First-principles data

According to r²SCAN+rVV10, BaMo<sub>6</sub>Te<sub>3</sub>S<sub>3</sub> in P-6, hexagonal has a number of 5p electrons per barium atom in filled states of 6.0, an occupied Ba 5p band center relative to the Fermi level of -14.35 eV, a number of 4d electrons per molybdenum atom in filled states of 5.2, an occupied Mo 4d band center relative to the Fermi level of -3.19 eV, a number of 5s electrons per tellurium atom in filled states of 1.8 and an occupied Te 5s band center relative to the Fermi level of -12.01 eV.
At the DFT (r2SCAN) level, La<sub>3</sub>Ni<sub>2</sub>Zn<sub>9</sub> in Immm, orthorhombic shows an electric field gradient V<sub>zz</sub> at Ni of 3.25 ×10²¹ V/m², an asymmetry parameter η of the Ni EFG tensor of 0.97, a magnitude of the Ni quadrupole coupling constant of 12.7 MHz and a highest NQR transition frequency for Ni of 7.31 MHz.
According to DFT (r2SCAN), BeSnAsP in I2<sub>1</sub>2<sub>1</sub>2<sub>1</sub>, orthorhombic has a m*<sub>DOS</sub> (electrons) of 0.72 m0, a conduction band effective density of states N<sub>c</sub> at room temperature of 1.5e+19 cm^-3, an energy difference between the first and second conduction bands of 0.09 eV, a hole mass of 0.33 m0, a density-of-states mass m<sub>d</sub>* for holes of 0.33 m0 and an effective density of states in the valence band at room temperature of 4.8e+18 cm^-3.
At the DFT (r2SCAN) level, In<sub>2</sub>CrZr<sub>2</sub>S<sub>6</sub> in C2/m, monoclinic shows a number of 5s electrons per indium atom in filled states of 1.8, an In 5s-band center vs. VBM (occupied states) of -4.01 eV, a number of 5p electrons per indium atom in filled states of 1.0, a number of 3d electrons per chromium atom in filled states of 4.7, a Cr 3d-band center vs. VBM (occupied states) of -2.50 eV and a number of 4d electrons per zirconium atom in filled states of 2.6.
At the DFT (r2SCAN) level, Zr4Cu3Zn in P4/mmm shows a magnitude of the Zn quadrupole coupling constant of 1.86 MHz and a highest NQR transition frequency for Zn of 0.559 MHz.
At the DFT (r2SCAN) level, Li<sub>2</sub>InRhO<sub>4</sub> in P2/m, monoclinic shows a number of 5s electrons per indium atom in filled states of 0.6, an In 5s-band center vs. VBM (occupied states) of -6.05 eV, a number of 5p electrons per indium atom in filled states of 0.7, an In 5p-band center vs. VBM (occupied states) of -4.92 eV, a number of 4d electrons per rhodium atom in filled states of 7.4 and a Rh 4d-band center vs. VBM (occupied states) of -2.26 eV.
According to DFT (r2SCAN), SrMgSn(PO4)2 in P-1 has a mean atomic volume of 14.6 Å³/atom.
According to r²SCAN+U shifted to the HSE06 gap, KRaUO<sub>4</sub> in I4mm, tetragonal has a threshold energy for direct absorption of 1 per micrometer of 5.30 eV, a calculated absorption threshold measured from the band-gap energy of 1.61 eV, a threshold energy for direct absorption of 10 per micrometer of 5.60 eV, a coefficient of direct absorption for 589 nm light of 0.00 per μm and an ideal PCE at 0.5 μm absorber thickness (direct transitions only) of 0.0 %.